Simulation summary

SOGGA11 predicts that Co₄Ga₃Ni (space group P4/mmm, #123) has a density of electronic states g(E) within roughly 0.2 eV on either side of the Fermi level of 0.964 states/eV per atom, a spin polarization near the Fermi level of -47.57 % and a largest atomic spin magnetic moment of 0.977 μ_B.
rev-vdW-DF2 gives ordered FeSCl₀.₅I₀.₅ (space group Pmm2, #25) a density of electronic states g(E) within roughly 0.2 eV on either side of the Fermi level of 1.406 states/eV per atom, a spin polarization near the Fermi level of -86.68 % and a largest atomic spin magnetic moment of 0.886 μ_B.
HSE06 gives C₂TaTi₃Tl₂ (space group P3m1, #156) (pressurized to 1.5 GPa) a density of electronic states g(E) within roughly 0.2 eV on either side of the Fermi level of 0.256 states/eV per atom.
r2SCAN+rVV10 gives Ni₂Se₃ (space group R3̄, #148) a density of electronic states g(E) within roughly 0.2 eV on either side of the Fermi level of 0.568 states/eV per atom.
PBEsol gives α-O₄Sr₂V (-1.5% (100) biaxial strain) a density of electronic states g(E) within roughly 0.2 eV on either side of the Fermi level of 0.336 states/eV per atom, a spin polarization near the Fermi level of 82.99 %, a largest atomic spin magnetic moment of 0.731 μ_B, an E_strain of 5.793 meV per atom and an average in-plane stress (σ_xx + σ_yy)/2 (tensile > 0) of -4.605 GPa.
HSE12 gives NiCu6 (space group C2/m) (+1.5% uniaxial strain along [010], other dimensions held) a density of electronic states g(E) within roughly 0.2 eV on either side of the Fermi level of 0.240 states/eV per atom, an E_strain of 1.482 meV per atom and a uniaxial stress (+ tensile, − compressive) of 2.810 GPa.
LDA predicts that In₅Ta₄Zn (space group P4/mmm, #123) (using the ZnZr₄In₅ cell parameters) has a density of electronic states g(E) within roughly 0.2 eV on either side of the Fermi level of 0.781 states/eV per atom.
HSE06 gives Al₂Ni₅U (space group I4/mmm, #139) a density of electronic states g(E) within roughly 0.2 eV on either side of the Fermi level of 0.239 states/eV per atom, a spin polarization near the Fermi level of 0.18 % and a largest atomic spin magnetic moment of 1.766 μ_B.
vdW-DF-cx predicts that WNb2S2Te4 (space group P3m1) has a density of electronic states g(E) within roughly 0.2 eV on either side of the Fermi level of 0.950 states/eV per atom.
HSE06 predicts that KAuF4 (space group P4/mmm) has a density of electronic states g(E) within roughly 0.2 eV on either side of the Fermi level of 0.092 states/eV per atom.
MS2 predicts that SnTe (tin telluride) (space group Pm3̄m, #221) (pressurized to 8 GPa) has a density of electronic states g(E) within roughly 0.2 eV on either side of the Fermi level of 0.611 states/eV per atom and an average Fermi velocity of 9.939 10⁵ m/s.
BLYP gives Mo₂W₇ (space group P3̄m1, #164) a density of electronic states g(E) within roughly 0.2 eV on either side of the Fermi level of 0.528 states/eV per atom.
LDA+SOC predicts that 2H-WSSe (space group P63mc) has a density of electronic states g(E) within roughly 0.2 eV on either side of the Fermi level of 0.399 states/eV per atom.
r2SCAN gives Al₂Au₅Ca₂ (space group P4/mmm, #123) (+1% (100) biaxial strain) (remark: doubtful) a density of electronic states g(E) within roughly 0.2 eV on either side of the Fermi level of 0.413 states/eV per atom.
LDA predicts that Hf₂ReRh (space group P4/mmm, #123) has a density of electronic states g(E) within roughly 0.2 eV on either side of the Fermi level of 0.305 states/eV per atom.
r2SCAN predicts that GaMg₂O₄ (space group I4/mmm, #139) (using the Mg₂AlO₄ cell parameters) has a density of electronic states g(E) within roughly 0.2 eV on either side of the Fermi level of 0.677 states/eV per atom.
AM05 gives In3Al2N3Sb2 (space group Imm2) a density of electronic states g(E) within roughly 0.2 eV on either side of the Fermi level of 0.185 states/eV per atom.
r2SCAN predicts that B2 rhodium aluminide (-2% (110) biaxial strain) has a density of electronic states g(E) within roughly 0.2 eV on either side of the Fermi level of 0.265 states/eV per atom, an average Fermi velocity of 5.756 10⁵ m/s, an E_strain of 14.89 meV per atom and an average in-plane stress (σ_xx + σ_yy)/2 (tensile > 0) of -9.268 GPa.
vdW-DF2 predicts that AlCd₄Hf₅ (space group P4/mmm, #123) has a density of electronic states g(E) within roughly 0.2 eV on either side of the Fermi level of 0.904 states/eV per atom.
BEEF-vdW gives AsC₂GaMn₄ (space group P6̄m2, #187) (non-spin-polarized) a density of electronic states g(E) within roughly 0.2 eV on either side of the Fermi level of 1.178 states/eV per atom and an E − E_FM (FM-initialized reference) of 217.0 meV per Mn atom.
r2SCAN+SOC gives PdAgZnAl (space group F-43m) (on the lattice of PdAgZnIn) a density of electronic states g(E) within roughly 0.2 eV on either side of the Fermi level of 0.285 states/eV per atom and an average Fermi velocity of 12.26 10⁵ m/s.
PBEsol+SOC gives Ag₃Ti₅ (space group P4/mmm, #123) a density of electronic states g(E) within roughly 0.2 eV on either side of the Fermi level of 0.821 states/eV per atom and a largest magnitude of the atomic orbital moment μ_L of 0.009 μ_B.
LDA gives MgAlB4 (space group P6/mmm) a density of electronic states g(E) within roughly 0.2 eV on either side of the Fermi level of 0.113 states/eV per atom.
optB86b-vdW predicts that Pt₃Se₂ (space group R32, #155) has a density of electronic states g(E) within roughly 0.2 eV on either side of the Fermi level of 0.384 states/eV per atom.
SCAN predicts that MoAs₂ (molybdenum diarsenide) (space group Cmc2₁, #36) (+1% (001) biaxial strain) has a density of electronic states g(E) within roughly 0.2 eV on either side of the Fermi level of 0.172 states/eV per atom.
vdW-DF3-opt1 predicts that Y3NiZn2Al3 (space group P-62m) (+2% uniaxial strain along [0001], other dimensions held) has a density of electronic states g(E) within roughly 0.2 eV on either side of the Fermi level of 0.727 states/eV per atom, an E_strain of 2.006 meV per atom and a uniaxial stress (+ tensile, − compressive) of 2.042 GPa.
HSE06 gives Cu₂MgO₃ (space group Cmmm, #65) a density of electronic states g(E) within roughly 0.2 eV on either side of the Fermi level of 0.280 states/eV per atom.
HSE06 gives Al₃Rh₅ (space group Cmmm, #65) (using the Pd₅Al₃ cell parameters) a density of electronic states g(E) within roughly 0.2 eV on either side of the Fermi level of 0.427 states/eV per atom.
LDA gives OZr₃ (space group R3̄c, #167) (+1.5% axial strain in the [112̄0] direction) a density of electronic states g(E) within roughly 0.2 eV on either side of the Fermi level of 0.452 states/eV per atom, an E_strain of 1.722 meV per atom and a uniaxial stress (+ tensile, − compressive) of 2.106 GPa.
MS-B86bl predicts that B₂Fe₅Hf (space group Immm, #71) has a density of electronic states g(E) within roughly 0.2 eV on either side of the Fermi level of 0.472 states/eV per atom, a spin polarization near the Fermi level of -13.78 % and a largest atomic spin magnetic moment of 2.142 μ_B.
PBEsol gives CuTe₄Ti₂ (space group C2/m, #12) a density of electronic states g(E) within roughly 0.2 eV on either side of the Fermi level of 0.756 states/eV per atom, a modulus of rigidity (Hill average) of 30.60 GPa, a VRH Young's modulus of 79.06 GPa, a Poisson's ratio ν_H in the Hill approximation of 0.292, a polycrystalline longitudinal sound velocity of 3.861 km/s and a polycrystalline transverse sound velocity of 2.093 km/s.
PBEsol gives BaSe₃V (space group Pm3̄m, #221) a density of electronic states g(E) within roughly 0.2 eV on either side of the Fermi level of 0.960 states/eV per atom, a spin polarization near the Fermi level of 62.34 % and a largest atomic spin magnetic moment of 1.029 μ_B.